Computed values

Compound, Space group, System, Theory, Remark, Result
NbWS2Se2, "Cm, No. 8", "sheet, 3-layer-thick film", r2SCAN+D3(BJ), doubtful, work function φ 5.58 eV
Ge2Sn, P-3m1, "(10-11) surface, 3.5 Å film, hydrogen-capped", PBE, -, work function φ 4.49 eV
Cd6S3Se2Te, P3m1, "neutral Se-on-S antisite (site 2 of 3), 36-atom cell, from the pure elements", PBE, -, defect formation enthalpy ΔHf -0.02 eV
(100) CoNi2Si6 surface, "Immm, No. 71", film 5.7 angstroms in thickness, PBEsol, -, mean nearest-neighbour (NN) spacing 2.295 angstrom; slab thickness d between the centres of the outermost atoms 3.838 angstrom; separation of the closest pair of atoms 2.264 angstrom